DFT results

Task: estimate the hybrid DFT (HSE06) result for Li<sub>2</sub>CrO<sub>3</sub> (Immm, no. 71).
Answer: volume 8 Å³ per atom

Q: What does DFT (r2SCAN) give for chalcopyrite magnesium silicon nitride?
A: The mean electron mass is 0.43 electron masses.

Task: estimate the a calculation of masses (PBEsol's bands fitted to HSE06's, with spin-orbit coupling) result for MgAlTe<sub>2</sub>I (P3m1, no. 156).
Answer: assured density-of-states mass of the electrons in HSE06 0.35 mₑ

Q: What does DFT (r2SCAN) give for Na<sub>4</sub>SnO<sub>3</sub> (Cc, no. 9)?
A: The density is 3.25 g/cm³, the energy above competing phases is -35 meV/atom and the cohesive energy is 3.55 eV/atom.